Calculated properties

Formula, System, Functional, Result
"enol of pentane-2,4-dione adsorbed on the clean (100) face of ZrN", "intact molecule, surface coverage 0.73 nm^-2", rev-vdW-DF2, shortest bond from adsorbate O to surface Zr 2.14 Å
"adsorbed O3 on a hydroxylated monoclinic ZrO2(-111) slab with 2.3 terminal OH, 2.3 bridging OH and 2.3 H2O per square nanometre", "intact molecule, surface coverage 0.75 nm^-2", r2SCAN+rVV10, shortest bond from adsorbate O to surface Zr 2.39 Å; largest change in O-O bond length on adsorption 0.043 Å